crystal & space group & theory & calculated energy gap [eV] \\
\hline
Na$_2$PtSe$_2$ & Cmc2$_1$ & HISS & 2.3 \\
HfScNi$_2$Al$_{10}$ & I4/mmm & DFT-HSE06 & 0.0 \\